DFT results

According to r²SCAN, PaScBa$_{2}$O$_{6}$ (Fm$\bar{3}$m) has an electron effective mass for density of states calculations of 43 m0, an effective density of states in the conduction band at 300 K of 7.1e+21 cm⁻³, a ΔE to next CB of 0.44 eV, an effective mass of holes of 1.3 m0, a hole density-of-states effective mass of 13 m0 and a N$_{v}$ at 300 K of 1.1e+21 cm⁻³.
According to r²SCAN+rVV10, K$_{3}$Gd(C$_{2}$O$_{4}$)$_{3}$·3H$_{2}$O (P$\bar{1}$) has an electron effective mass for density of states calculations of 11 m0, an effective density of states in the conduction band at 300 K of 9e+20 cm⁻³, an energy separation to the next conduction band of the same spin of 0.32 eV, an energy offset to the CBM of the other spin channel of 0.01 eV, an effective mass of holes of 24 m0 and a hole density-of-states effective mass of 10 m0.
According to r²SCAN+rVV10, C6H4Cl2CuN2 (P21/c) has an electron effective mass for density of states calculations of 18 m0, an effective density of states in the conduction band at 300 K of 1.9e+21 cm⁻³, an energy separation to the next conduction band of the same spin of 0.00 eV, an effective mass of holes of 4.0 m0, a hole density-of-states effective mass of 6.4 m0 and a N$_{v}$ at 300 K of 4.1e+20 cm⁻³.
At the r²SCAN+U level, Nb$_{2}$Ce$_{5}$O$_{12}$ (C2/m) shows an electron effective mass for density of states calculations of 4.2 m0, an effective density of states in the conduction band at 300 K of 2.2e+20 cm⁻³, an energy separation to the next conduction band of the same spin of 0.37 eV, a hole density-of-states effective mass of 25 m0, a N$_{v}$ at 300 K of 3.2e+21 cm⁻³ and a spacing between the uppermost valence band and the next one of like spin of 0.00 eV.
At the r²SCAN level, Na3RhH6 (Pnma) shows an electron effective mass for density of states calculations of 1.1 m0, an effective density of states in the conduction band at 300 K of 2.8e+19 cm⁻³, a ΔE to next CB of 0.00 eV, a hole density-of-states effective mass of 42 m0, a N$_{v}$ at 300 K of 6.8e+21 cm⁻³ and an energy separation between the two highest valence bands of 0.00 eV.
At the r²SCAN level, Pd$_{2}$Pr$_{2}$O$_{7}$ (Fd$\bar{3}$m) shows an electron effective mass for density of states calculations of 1.6 m0, an effective density of states in the conduction band at 300 K of 4.9e+19 cm⁻³, a ΔE to next CB of 0.00 eV, an effective mass of holes of 1.9 m0, a hole density-of-states effective mass of 6.0 m0 and a N$_{v}$ at 300 K of 3.6e+20 cm⁻³.
According to r²SCAN, Rb3GaO3 (C2/m) has an electron effective mass for density of states calculations of 0.39 m0, an effective density of states in the conduction band at 300 K of 6.1e+18 cm⁻³, a ΔE to next CB of 2.35 eV, an effective mass of holes of 17 m0, a hole density-of-states effective mass of 11 m0 and a N$_{v}$ at 300 K of 9.7e+20 cm⁻³.
According to r²SCAN+rVV10, GaBi$_{3}$Te$_{6}$ (Cmc2$_{1}$) has an electron effective mass for density of states calculations of 0.69 m0, an effective density of states in the conduction band at 300 K of 1.4e+19 cm⁻³, a ΔE to next CB of 0.00 eV, an effective mass of holes of 0.48 m0, a hole density-of-states effective mass of 1.3 m0 and a N$_{v}$ at 300 K of 3.6e+19 cm⁻³.
According to r²SCAN+U, Co$_{2}$SrRaO$_{6}$ (Amm2) has an electron effective mass for density of states calculations of 19 m0, an effective density of states in the conduction band at 300 K of 2.1e+21 cm⁻³, an energy separation to the next conduction band of the same spin of 0.00 eV, an effective mass of holes of 2.0 m0, a hole density-of-states effective mass of 2.6 m0 and a N$_{v}$ at 300 K of 1e+20 cm⁻³.
At the r²SCAN+rVV10 level, ordered Cs$_{0.5}$Rb$_{0.5}$Au$_{2}$P (I$\bar{4}$m2) shows an electron effective mass for density of states calculations of 0.62 m0, an effective density of states in the conduction band at 300 K of 1.2e+19 cm⁻³, a ΔE to next CB of 0.16 eV, an effective mass of holes of 0.65 m0, a hole density-of-states effective mass of 1.9 m0 and a N$_{v}$ at 300 K of 6.6e+19 cm⁻³.
According to r²SCAN, Cm$_{2}$SeF$_{4}$ (R$\bar{3}$m) has an electron effective mass for density of states calculations of 27 m0, an effective density of states in the conduction band at 300 K of 3.6e+21 cm⁻³, an energy separation to the next conduction band of the same spin of 0.00 eV, an effective mass of holes of 1.3 m0, a hole density-of-states effective mass of 4.0 m0 and a N$_{v}$ at 300 K of 2e+20 cm⁻³.
According to r²SCAN+rVV10, Bi$_{2}$AcK$_{3}$S$_{6}$ (C2/m) has an electron effective mass for density of states calculations of 1.3 m0, an effective density of states in the conduction band at 300 K of 3.6e+19 cm⁻³, a ΔE to next CB of 0.71 eV, an effective mass of holes of 2.3 m0, a hole density-of-states effective mass of 8.1 m0 and a N$_{v}$ at 300 K of 5.8e+20 cm⁻³.
According to r²SCAN+rVV10, InFrP$_{2}$S$_{7}$ (C2) has an electron effective mass for density of states calculations of 2.6 m0, an effective density of states in the conduction band at 300 K of 1.1e+20 cm⁻³, a ΔE to next CB of 0.52 eV, an effective mass of holes of 1.7 m0, a hole density-of-states effective mass of 1.9 m0 and a N$_{v}$ at 300 K of 6.7e+19 cm⁻³.
At the r²SCAN+rVV10 level, BiPbNaS$_{3}$ (P2$_{1}$/m) shows an electron effective mass for density of states calculations of 0.54 m0, an effective density of states in the conduction band at 300 K of 1e+19 cm⁻³, a ΔE to next CB of 0.22 eV, an effective mass of holes of 1.1 m0, a hole density-of-states effective mass of 1.5 m0 and a N$_{v}$ at 300 K of 4.5e+19 cm⁻³.
According to r²SCAN, Na5Tb4Si4O16F (I-4) has an electron effective mass for density of states calculations of 0.51 m0, an effective density of states in the conduction band at 300 K of 9.1e+18 cm⁻³, a ΔE to next CB of 1.03 eV, an effective mass of holes of 9.5 m0, a hole density-of-states effective mass of 12 m0 and a N$_{v}$ at 300 K of 1e+21 cm⁻³.
According to r²SCAN+rVV10, C$_{9}$H$_{13}$NOS$_{2}$ (P2$_{1}$/m) has an electron effective mass for density of states calculations of 12 m0, an effective density of states in the conduction band at 300 K of 9.8e+20 cm⁻³, a ΔE to next CB of 0.00 eV, an effective mass of holes of 12 m0, a hole density-of-states effective mass of 10 m0 and a N$_{v}$ at 300 K of 8e+20 cm⁻³.
At the r²SCAN level, Cu$_{3}$Y$_{3}$Sb$_{4}$ (I$\bar{4}$3d) shows an electron effective mass for density of states calculations of 0.43 m0, an effective density of states in the conduction band at 300 K of 7.1e+18 cm⁻³, a ΔE to next CB of 0.00 eV, an effective mass of holes of 0.88 m0, a hole density-of-states effective mass of 3.9 m0 and a N$_{v}$ at 300 K of 1.9e+20 cm⁻³.
According to r²SCAN, brownmillerite Sr2In2O5 (Ima2) has an electron effective mass for density of states calculations of 0.33 m0, an effective density of states in the conduction band at 300 K of 4.7e+18 cm⁻³, a ΔE to next CB of 2.71 eV, an effective mass of holes of 0.77 m0, a hole density-of-states effective mass of 2.0 m0 and a N$_{v}$ at 300 K of 7e+19 cm⁻³.
At the r²SCAN+rVV10 level, ZnBaOTe (P3m1) shows an electron effective mass for density of states calculations of 0.30 m0, an effective density of states in the conduction band at 300 K of 4.1e+18 cm⁻³, a ΔE to next CB of 0.91 eV, an effective mass of holes of 0.58 m0, a hole density-of-states effective mass of 1.2 m0 and a N$_{v}$ at 300 K of 3.3e+19 cm⁻³.
According to r²SCAN+rVV10, MnRb$_{2}$Se$_{2}$ (Ibam) has an electron effective mass for density of states calculations of 0.35 m0, an effective density of states in the conduction band at 300 K of 5.1e+18 cm⁻³, an energy separation to the next conduction band of the same spin of 0.53 eV, an effective mass of holes of 7.2 m0, a hole density-of-states effective mass of 9.9 m0 and a N$_{v}$ at 300 K of 7.8e+20 cm⁻³.
According to r²SCAN, Zr$_{2}$CuAcN$_{4}$ (Cmcm) has an electron effective mass for density of states calculations of 2.3 m0, an effective density of states in the conduction band at 300 K of 8.5e+19 cm⁻³, a ΔE to next CB of 0.00 eV, an effective mass of holes of 0.81 m0, a hole density-of-states effective mass of 1.1 m0 and a N$_{v}$ at 300 K of 2.7e+19 cm⁻³.
According to r²SCAN+rVV10, TlPbYCl6 (P-31c) has an electron effective mass for density of states calculations of 1.8 m0, an effective density of states in the conduction band at 300 K of 6.2e+19 cm⁻³, a ΔE to next CB of 0.00 eV, an effective mass of holes of 1.3 m0, a hole density-of-states effective mass of 1.3 m0 and a N$_{v}$ at 300 K of 3.9e+19 cm⁻³.
At the r²SCAN+rVV10 level, C$_{8}$H$_{7}$NdO$_{9}$ (P$\bar{1}$) shows an electron effective mass for density of states calculations of 3.5 m0, an effective density of states in the conduction band at 300 K of 1.6e+20 cm⁻³, a ΔE to next CB of 0.08 eV, an effective mass of holes of 3.3 m0, a hole density-of-states effective mass of 6.6 m0 and a N$_{v}$ at 300 K of 4.3e+20 cm⁻³.
At the r²SCAN level, Na6GaAs3 (P-1) shows an electron effective mass for density of states calculations of 0.18 m0, an effective density of states in the conduction band at 300 K of 1.9e+18 cm⁻³, a ΔE to next CB of 0.38 eV, an effective mass of holes of 2.4 m0, a hole density-of-states effective mass of 5.6 m0 and a N$_{v}$ at 300 K of 3.3e+20 cm⁻³.
According to r²SCAN, Ca2Cu3O5 (Immm) has an electron effective mass for density of states calculations of 4.7 m0, an effective density of states in the conduction band at 300 K of 2.6e+20 cm⁻³, an energy separation to the next conduction band of the same spin of 0.33 eV, an effective mass of holes of 1.3 m0, a hole density-of-states effective mass of 1.8 m0 and a N$_{v}$ at 300 K of 6.3e+19 cm⁻³.
At the r²SCAN level, ScRbHBP$_{2}$O$_{9}$ (P$\bar{1}$) shows an electron effective mass for density of states calculations of 18 m0, an effective density of states in the conduction band at 300 K of 1.8e+21 cm⁻³, a ΔE to next CB of 0.03 eV, an effective mass of holes of 8.2 m0, a hole density-of-states effective mass of 7.4 m0 and a N$_{v}$ at 300 K of 5e+20 cm⁻³.
According to r²SCAN+rVV10, ordered Cs$_{1.5}$Rb$_{1.5}$Bi (P3m1) has an electron effective mass for density of states calculations of 0.14 m0, an effective density of states in the conduction band at 300 K of 1.4e+18 cm⁻³, a ΔE to next CB of 1.85 eV, an effective mass of holes of 1.9 m0, a hole density-of-states effective mass of 3.7 m0 and a N$_{v}$ at 300 K of 1.8e+20 cm⁻³.
According to r²SCAN+rVV10, SnRbCsI$_{4}$ (I4mm) has an electron effective mass for density of states calculations of 0.79 m0, an effective density of states in the conduction band at 300 K of 1.8e+19 cm⁻³, a ΔE to next CB of 0.00 eV, an effective mass of holes of 0.12 m0, a hole density-of-states effective mass of 0.49 m0 and a N$_{v}$ at 300 K of 8.6e+18 cm⁻³.
According to r²SCAN, YbP$_{5}$O$_{14}$ (C2/c) has an electron effective mass for density of states calculations of 18 m0, an effective density of states in the conduction band at 300 K of 1.9e+21 cm⁻³, an energy separation to the next conduction band of the same spin of 0.00 eV, an energy offset to the CBM of the other spin channel of 4.94 eV, a hole density-of-states effective mass of 15 m0 and a N$_{v}$ at 300 K of 1.5e+21 cm⁻³.
According to r²SCAN+rVV10, C$_{21}$H$_{13}$ClO (P$\bar{1}$) has an electron effective mass for density of states calculations of 2.7 m0, an effective density of states in the conduction band at 300 K of 1.1e+20 cm⁻³, a ΔE to next CB of 0.46 eV, an effective mass of holes of 6.6 m0, a hole density-of-states effective mass of 5.7 m0 and a N$_{v}$ at 300 K of 3.4e+20 cm⁻³.
According to r²SCAN+rVV10, C$_{10}$H$_{8}$N$_{2}$O$_{7}$P$_{2}$Sn$_{3}$ (P$\bar{1}$) has an electron effective mass for density of states calculations of 3.5 m0, an effective density of states in the conduction band at 300 K of 1.6e+20 cm⁻³, a ΔE to next CB of 0.02 eV, an effective mass of holes of 1.7 m0, a hole density-of-states effective mass of 4.6 m0 and a N$_{v}$ at 300 K of 2.5e+20 cm⁻³.
At the r²SCAN+rVV10 level, AuLaBaTe$_{2}$S (Cmcm) shows an electron effective mass for density of states calculations of 0.66 m0, an effective density of states in the conduction band at 300 K of 1.3e+19 cm⁻³, a ΔE to next CB of 0.00 eV, an effective mass of holes of 0.53 m0, a hole density-of-states effective mass of 0.65 m0 and a N$_{v}$ at 300 K of 1.3e+19 cm⁻³.